Relaxed structures from a DFT study of the reaction SiCl4 → SiCl3* + Cl* (dissociative adsorption) on bare Al(111)

They can include metastable forms and reference structures, such as a clean host or a free molecule. Learned potentials proposed many of the starting structures, and made any amorphous part.

A slab (Al64Cl4Si), relaxed in r2SCAN+rVV10 with the first 32 atoms held:
69
Lattice="11.281 0 0 -5.6405 9.7696 0 0 0 27.5" pbc="T T F"
Al 0 1.628 6
Al 2.82 1.628 6
Al 5.641 1.628 6
Al 8.461 1.628 6
Al -1.41 4.071 6
Al 1.41 4.071 6
Al 4.23 4.071 6
Al 7.051 4.071 6
Al -2.82 6.513 6
Al 0 6.513 6
Al 2.82 6.513 6
Al 5.641 6.513 6
Al -4.23 8.956 6
Al -1.41 8.956 6
Al 1.41 8.956 6
Al 4.23 8.956 6
Al 1.41 0.814 8.303
Al 4.23 0.814 8.303
Al 7.051 0.814 8.303
Al 9.871 0.814 8.303
Al 0 3.257 8.303
Al 2.82 3.257 8.303
Al 5.64 3.257 8.303
Al 8.461 3.257 8.303
Al -1.41 5.699 8.303
Al 1.41 5.699 8.303
Al 4.23 5.699 8.303
Al 7.051 5.699 8.303
Al -2.82 8.141 8.303
Al 0 8.141 8.303
Al 2.82 8.141 8.303
Al 5.641 8.141 8.303
Al 8.458 0 10.588
Al 1.411 2.442 10.57
Al 4.235 2.443 10.581
Al 7.051 2.443 10.59
Al 9.867 2.443 10.581
Al -0.002 4.888 10.581
Al 2.824 4.888 10.582
Al 5.643 4.886 10.591
Al 8.459 4.886 10.59
Al -1.411 7.327 10.59
Al 1.411 7.328 10.588
Al 4.231 7.327 10.59
Al 7.05 7.325 10.59
Al -2.819 9.765 10.581
Al 0.001 9.769 10.587
Al 5.639 9.766 10.581
Al -0.002 1.627 12.88
Al 2.819 1.629 12.876
Al 5.638 1.627 12.903
Al 8.458 1.626 12.907
Al -1.408 4.069 12.901
Al 1.413 4.069 12.877
Al 4.232 4.074 12.9
Al 7.052 4.07 12.909
Al -2.819 6.511 12.909
Al 0.002 6.512 12.904
Al 2.822 6.516 12.907
Al 5.643 6.515 12.91
Al -4.23 8.955 12.903
Al -1.411 8.954 12.904
Al 1.406 8.954 12.908
Al 4.23 8.957 12.904
Cl -0.127 1.448 16.625
Cl 3.176 1.569 16.593
Cl 1.42 4.37 16.566
Si 1.496 2.472 17.27
Cl 1.514 2.504 19.29

A slab (Al64Cl4Si), relaxed in r2SCAN+rVV10 with the first 32 atoms held:
69
Lattice="11.281 0 0 -5.6405 9.7696 0 0 0 27.5" pbc="T T F"
Al 0 1.628 6
Al 2.82 1.628 6
Al 5.641 1.628 6
Al 8.461 1.628 6
Al -1.41 4.071 6
Al 1.41 4.071 6
Al 4.23 4.071 6
Al 7.051 4.071 6
Al -2.82 6.513 6
Al 0 6.513 6
Al 2.82 6.513 6
Al 5.641 6.513 6
Al -4.23 8.956 6
Al -1.41 8.956 6
Al 1.41 8.956 6
Al 4.23 8.956 6
Al 1.41 0.814 8.303
Al 4.23 0.814 8.303
Al 7.051 0.814 8.303
Al 9.871 0.814 8.303
Al 0 3.257 8.303
Al 2.82 3.257 8.303
Al 5.64 3.257 8.303
Al 8.461 3.257 8.303
Al -1.41 5.699 8.303
Al 1.41 5.699 8.303
Al 4.23 5.699 8.303
Al 7.051 5.699 8.303
Al -2.82 8.141 8.303
Al 0 8.141 8.303
Al 2.82 8.141 8.303
Al 5.641 8.141 8.303
Al 5.644 0 10.586
Al 8.46 -0.001 10.59
Al 1.409 2.445 10.575
Al 4.235 2.446 10.58
Al 7.052 2.444 10.591
Al 9.867 2.443 10.583
Al -2.82 4.884 10.591
Al -0.001 4.886 10.587
Al 2.82 4.887 10.588
Al 5.642 4.885 10.59
Al -1.409 7.325 10.588
Al 1.41 7.327 10.588
Al 4.229 7.326 10.587
Al 7.051 7.323 10.583
Al -2.817 9.768 10.575
Al 5.638 9.767 10.577
Al 0.001 1.624 12.879
Al 2.822 1.629 12.875
Al 5.644 1.63 12.9
Al 8.464 1.628 12.907
Al -1.408 4.071 12.903
Al 1.41 4.07 12.897
Al 4.231 4.072 12.904
Al 7.053 4.072 12.91
Al -2.819 6.514 12.906
Al 0 6.513 12.908
Al 2.818 6.511 12.907
Al 5.64 6.513 12.905
Al -4.227 8.955 12.881
Al -1.407 8.957 12.897
Al 1.411 8.956 12.908
Al 4.231 8.952 12.902
Cl 0.186 2.368 16.535
Cl 3.38 1.507 16.596
Cl -4.607 8.947 16.64
Si 1.527 1.038 17.264
Cl 1.501 1.105 19.284

A slab (Al64Cl4Si), relaxed in r2SCAN+rVV10 with the first 32 atoms held:
69
Lattice="11.281 0 0 -5.6405 9.7696 0 0 0 27.5" pbc="T T F"
Al 0 1.628 6
Al 2.82 1.628 6
Al 5.641 1.628 6
Al 8.461 1.628 6
Al -1.41 4.071 6
Al 1.41 4.071 6
Al 4.23 4.071 6
Al 7.051 4.071 6
Al -2.82 6.513 6
Al 0 6.513 6
Al 2.82 6.513 6
Al 5.641 6.513 6
Al -4.23 8.956 6
Al -1.41 8.956 6
Al 1.41 8.956 6
Al 4.23 8.956 6
Al 1.41 0.814 8.303
Al 4.23 0.814 8.303
Al 7.051 0.814 8.303
Al 9.871 0.814 8.303
Al 0 3.257 8.303
Al 2.82 3.257 8.303
Al 5.64 3.257 8.303
Al 8.461 3.257 8.303
Al -1.41 5.699 8.303
Al 1.41 5.699 8.303
Al 4.23 5.699 8.303
Al 7.051 5.699 8.303
Al -2.82 8.141 8.303
Al 0 8.141 8.303
Al 2.82 8.141 8.303
Al 5.641 8.141 8.303
Al 5.642 0 10.589
Al 8.459 0 10.589
Al 1.41 2.443 10.569
Al 4.235 2.444 10.579
Al 7.051 2.443 10.59
Al 9.867 2.443 10.582
Al -0.003 4.888 10.58
Al 2.823 4.888 10.58
Al 5.643 4.886 10.589
Al 8.458 4.886 10.589
Al -1.411 7.328 10.59
Al 1.411 7.329 10.588
Al 4.231 7.327 10.589
Al 7.05 7.325 10.59
Al -2.818 9.765 10.581
Al 5.639 9.766 10.582
Al 0.001 1.629 12.88
Al 2.821 1.629 12.873
Al 5.64 1.629 12.904
Al 8.46 1.628 12.907
Al -1.41 4.071 12.9
Al 1.412 4.07 12.878
Al 4.231 4.072 12.898
Al 7.051 4.07 12.91
Al -2.82 6.513 12.908
Al 0 6.513 12.902
Al 2.821 6.515 12.906
Al 5.641 6.513 12.908
Al -4.229 8.956 12.902
Al -1.41 8.956 12.907
Al 1.409 8.956 12.911
Al 4.23 8.956 12.905
Cl -0.113 1.334 16.593
Cl 3.163 1.776 16.587
Cl 1.14 4.392 16.581
Si 1.399 2.504 17.262
Cl 1.401 2.513 19.283

A slab (Al64Cl4Si), relaxed in r2SCAN+rVV10 with the first 32 atoms held:
69
Lattice="11.281 0 0 -5.6405 9.7696 0 0 0 27.5" pbc="T T F"
Al 0 1.628 6
Al 2.82 1.628 6
Al 5.64 1.628 6
Al 8.461 1.628 6
Al -1.41 4.071 6
Al 1.41 4.071 6
Al 4.23 4.071 6
Al 7.051 4.071 6
Al -2.82 6.513 6
Al 0 6.513 6
Al 2.82 6.513 6
Al 5.64 6.513 6
Al -4.23 8.956 6
Al -1.41 8.956 6
Al 1.41 8.956 6
Al 4.23 8.956 6
Al 1.41 0.814 8.303
Al 4.23 0.814 8.303
Al 7.051 0.814 8.303
Al 9.871 0.814 8.303
Al 0 3.257 8.303
Al 2.82 3.257 8.303
Al 5.64 3.257 8.303
Al 8.461 3.257 8.303
Al -1.41 5.699 8.303
Al 1.41 5.699 8.303
Al 4.23 5.699 8.303
Al 7.051 5.699 8.303
Al -2.82 8.141 8.303
Al 0 8.141 8.303
Al 2.82 8.141 8.303
Al 5.64 8.141 8.303
Al 2.82 0 10.574
Al 5.643 0 10.584
Al 8.46 0.001 10.592
Al 11.278 0.003 10.584
Al 1.408 2.444 10.584
Al 4.233 2.444 10.584
Al 7.051 2.443 10.592
Al 9.868 2.444 10.592
Al -2.821 4.884 10.593
Al -0.001 4.883 10.592
Al 2.821 4.886 10.591
Al 5.641 4.884 10.592
Al -1.409 7.323 10.585
Al 1.41 7.326 10.592
Al 4.23 7.328 10.59
Al 7.05 7.324 10.583
Al -0.002 1.628 12.9
Al 2.821 1.627 12.883
Al 5.641 1.627 12.899
Al 8.459 1.629 12.912
Al -1.412 4.07 12.913
Al 1.41 4.07 12.904
Al 4.229 4.07 12.909
Al 7.05 4.072 12.908
Al -2.821 6.515 12.9
Al -0.001 6.514 12.909
Al 2.819 6.513 12.909
Al 5.639 6.513 12.899
Al -4.231 8.956 12.882
Al -1.41 8.957 12.878
Al 1.41 8.955 12.905
Al 4.23 8.956 12.901
Cl 2.628 1.888 16.595
Cl -4.355 8.634 16.599
Cl -1.065 8.983 16.601
Si -2.811 9.759 17.273
Cl -2.813 9.761 19.295

A slab (Al64Cl4Si), relaxed in r2SCAN+rVV10 with the first 32 atoms held:
69
Lattice="11.281 0 0 -5.6405 9.7696 0 0 0 27.5" pbc="T T F"
Al 0 1.628 6
Al 2.82 1.628 6
Al 5.641 1.628 6
Al 8.461 1.628 6
Al -1.41 4.071 6
Al 1.41 4.071 6
Al 4.23 4.071 6
Al 7.051 4.071 6
Al -2.82 6.513 6
Al 0 6.513 6
Al 2.82 6.513 6
Al 5.641 6.513 6
Al -4.23 8.956 6
Al -1.41 8.956 6
Al 1.41 8.956 6
Al 4.23 8.956 6
Al 1.41 0.814 8.303
Al 4.23 0.814 8.303
Al 7.051 0.814 8.303
Al 9.871 0.814 8.303
Al 0 3.257 8.303
Al 2.82 3.257 8.303
Al 5.64 3.257 8.303
Al 8.461 3.257 8.303
Al -1.41 5.699 8.303
Al 1.41 5.699 8.303
Al 4.23 5.699 8.303
Al 7.051 5.699 8.303
Al -2.82 8.141 8.303
Al 0 8.141 8.303
Al 2.82 8.141 8.303
Al 5.641 8.141 8.303
Al 2.798 0.005 10.629
Al 5.631 0.004 10.571
Al 8.459 0.005 10.572
Al 1.424 2.434 10.582
Al 4.21 2.446 10.615
Al 7.051 2.443 10.569
Al 9.867 2.443 10.574
Al -0.004 4.888 10.573
Al 2.833 4.879 10.568
Al 5.634 4.873 10.573
Al 8.459 4.885 10.573
Al -1.41 7.323 10.568
Al 1.405 7.33 10.575
Al 4.228 7.33 10.553
Al -4.223 7.354 10.602
Al -5.614 9.758 10.594
Al 1.402 4.089 12.84
Al 5.628 6.51 12.833
Al 4.211 8.954 12.847
Al -0.01 1.633 12.855
Al 5.667 1.624 12.855
Al 8.46 1.629 12.887
Al -1.409 4.069 12.883
Al 7.069 4.066 12.866
Al -2.802 6.497 12.857
Al 0.006 6.51 12.892
Al 2.813 6.526 12.857
Al -1.393 8.937 12.862
Al 1.41 8.955 12.882
Al 2.818 1.635 13.033
Al 4.245 4.103 12.994
Al -4.243 8.936 13.199
Cl -4.307 8.806 15.39
Si 3.077 2.091 15.475
Cl 4.193 3.98 15.565
Cl 1.402 2.585 16.575
Cl 4.264 0.885 16.651

A slab (Al64Cl4Si), relaxed in r2SCAN+rVV10 with the first 32 atoms held:
69
Lattice="11.281 0 0 -5.6405 9.7696 0 0 0 27.5" pbc="T T F"
Al 0 1.628 6
Al 2.82 1.628 6
Al 5.641 1.628 6
Al 8.461 1.628 6
Al -1.41 4.071 6
Al 1.41 4.071 6
Al 4.23 4.071 6
Al 7.051 4.071 6
Al -2.82 6.513 6
Al 0 6.513 6
Al 2.82 6.513 6
Al 5.641 6.513 6
Al -4.23 8.956 6
Al -1.41 8.956 6
Al 1.41 8.956 6
Al 4.23 8.956 6
Al 1.41 0.814 8.303
Al 4.23 0.814 8.303
Al 7.051 0.814 8.303
Al 9.871 0.814 8.303
Al 0 3.257 8.303
Al 2.82 3.257 8.303
Al 5.64 3.257 8.303
Al 8.461 3.257 8.303
Al -1.41 5.699 8.303
Al 1.41 5.699 8.303
Al 4.23 5.699 8.303
Al 7.051 5.699 8.303
Al -2.82 8.141 8.303
Al 0 8.141 8.303
Al 2.82 8.141 8.303
Al 5.641 8.141 8.303
Al 5.63 0.015 10.594
Al -1.397 2.438 10.58
Al 1.389 2.434 10.577
Al 4.256 2.444 10.56
Al 7.038 2.433 10.593
Al -2.819 4.881 10.584
Al -0.008 4.879 10.597
Al 2.809 4.882 10.576
Al 5.644 4.884 10.567
Al -4.232 7.338 10.583
Al -1.418 7.318 10.591
Al 1.391 7.316 10.583
Al 4.223 7.323 10.562
Al -2.837 9.76 10.566
Al 2.81 9.765 10.555
Al 0.023 0.011 10.655
Al 2.882 1.665 12.77
Al 4.169 8.916 12.827
Al 8.488 1.609 12.868
Al -1.403 4.057 12.914
Al 1.406 4.057 12.893
Al 4.241 4.109 12.856
Al 7.063 4.082 12.866
Al -2.832 6.514 12.914
Al -0.014 6.498 12.91
Al 2.797 6.496 12.894
Al 5.632 6.528 12.885
Al -1.437 8.944 12.874
Al 1.388 8.941 12.874
Al -0.005 1.628 13.021
Al 5.666 1.635 13.022
Al -4.236 8.942 13.016
Cl 0.786 0.446 15.016
Si 5.587 1.688 15.492
Cl 4.42 3.238 16.258
Cl -0.852 9.727 16.327
Cl 7.451 1.919 16.385

A slab (Al64Cl4Si), relaxed in r2SCAN+rVV10 with the first 32 atoms held:
69
Lattice="11.281 0 0 -5.6405 9.7696 0 0 0 27.5" pbc="T T F"
Al 0 1.628 6
Al 2.82 1.628 6
Al 5.641 1.628 6
Al 8.461 1.628 6
Al -1.41 4.071 6
Al 1.41 4.071 6
Al 4.23 4.071 6
Al 7.051 4.071 6
Al -2.82 6.513 6
Al 0 6.513 6
Al 2.82 6.513 6
Al 5.641 6.513 6
Al -4.23 8.956 6
Al -1.41 8.956 6
Al 1.41 8.956 6
Al 4.23 8.956 6
Al 1.41 0.814 8.303
Al 4.23 0.814 8.303
Al 7.051 0.814 8.303
Al 9.871 0.814 8.303
Al 0 3.257 8.303
Al 2.82 3.257 8.303
Al 5.64 3.257 8.303
Al 8.461 3.257 8.303
Al -1.41 5.699 8.303
Al 1.41 5.699 8.303
Al 4.23 5.699 8.303
Al 7.051 5.699 8.303
Al -2.82 8.141 8.303
Al 0 8.141 8.303
Al 2.82 8.141 8.303
Al 5.641 8.141 8.303
Al 0.001 0.003 10.575
Al 8.464 0.003 10.573
Al 4.233 2.439 10.561
Al 7.054 2.442 10.577
Al 9.868 2.441 10.565
Al 1.407 2.472 10.598
Al -2.819 4.883 10.57
Al 0.023 4.867 10.597
Al 2.798 4.87 10.598
Al 5.64 4.887 10.577
Al -4.229 7.327 10.565
Al -1.415 7.342 10.586
Al 1.411 7.333 10.554
Al 4.233 7.326 10.576
Al -2.808 9.762 10.59
Al -0.012 9.759 10.587
Al 0.011 6.517 12.836
Al -0.012 1.623 12.859
Al 2.825 1.641 12.854
Al 5.65 1.635 12.869
Al 8.461 1.629 12.882
Al -1.422 4.06 12.854
Al 4.241 4.068 12.864
Al 7.05 4.068 12.889
Al -2.837 6.497 12.867
Al 2.826 6.525 12.856
Al 5.642 6.513 12.886
Al -4.244 8.946 12.864
Al 1.432 8.959 12.866
Al 4.232 8.956 12.887
Al -1.409 8.952 13.005
Al 1.412 4.07 13.228
Cl 1.365 4.106 15.41
Si -1.44 8.903 15.474
Cl -2.13 7.097 16.244
Cl 2.981 0.6 16.291
Cl 0.432 9.186 16.329

A slab (Al64Cl4Si), relaxed in r2SCAN+rVV10 with the first 32 atoms held:
69
Lattice="11.281 0 0 -5.6405 9.7696 0 0 0 27.5" pbc="T T F"
Al 0 1.628 6
Al 2.82 1.628 6
Al 5.64 1.628 6
Al 8.461 1.628 6
Al -1.41 4.071 6
Al 1.41 4.071 6
Al 4.23 4.071 6
Al 7.051 4.071 6
Al -2.82 6.513 6
Al 0 6.513 6
Al 2.82 6.513 6
Al 5.64 6.513 6
Al -4.23 8.956 6
Al -1.41 8.956 6
Al 1.41 8.956 6
Al 4.23 8.956 6
Al 1.41 0.814 8.303
Al 4.23 0.814 8.303
Al 7.051 0.814 8.303
Al 9.871 0.814 8.303
Al 0 3.257 8.303
Al 2.82 3.257 8.303
Al 5.64 3.257 8.303
Al 8.461 3.257 8.303
Al -1.41 5.699 8.303
Al 1.41 5.699 8.303
Al 4.23 5.699 8.303
Al 7.051 5.699 8.303
Al -2.82 8.141 8.303
Al 0 8.141 8.303
Al 2.82 8.141 8.303
Al 5.64 8.141 8.303
Al 2.816 0.03 10.602
Al 8.466 0.001 10.573
Al -1.407 2.442 10.575
Al 1.432 2.425 10.598
Al 4.206 2.43 10.598
Al 7.051 2.446 10.575
Al -2.819 4.886 10.565
Al 0.001 4.9 10.589
Al 2.818 4.888 10.559
Al 5.643 4.884 10.576
Al -4.23 7.33 10.571
Al -1.4 7.316 10.587
Al 1.396 7.322 10.585
Al 4.232 7.33 10.578
Al 0.004 9.767 10.554
Al 5.638 9.768 10.565
Al -1.4 8.96 12.842
Al -0.011 1.619 12.86
Al 5.654 1.628 12.857
Al 8.463 1.631 12.887
Al -1.422 4.065 12.864
Al 1.423 4.068 12.855
Al 4.234 4.081 12.857
Al 7.052 4.072 12.887
Al -2.842 6.508 12.87
Al 2.831 6.517 12.866
Al 5.638 6.513 12.889
Al -4.245 8.95 12.856
Al 1.425 8.972 12.867
Al 4.23 8.955 12.886
Al 0.002 6.515 12.998
Al 2.822 1.629 13.228
Cl 2.846 1.56 15.41
Si -0.023 6.523 15.465
Cl 0.794 4.8 16.282
Cl -1.936 6.678 16.268
Cl 1.046 8.101 16.295
